Calculated properties

With rev-vdW-DF2, we obtain for Ru(CO)4* dissociation into Ru(CO)3* and CO* on O-precovered Ru(0001) (5.9 O/nm²) (in-plane cell area 1.02 nm²) (remark: the layer rearranges into a higher form than its reference, and a lower one may exist) a r(Ru···O) of the scissile bond in the transition structure of 2.97 Å, an imaginary frequency of the transition state (magnitude, rigid slab) of 47 1/cm, a net atomic Bader charges summed over the adsorbate in the transition state of -0.54 e and a zero-point vibrational energy correction to the forward reaction barrier of -0.03 eV.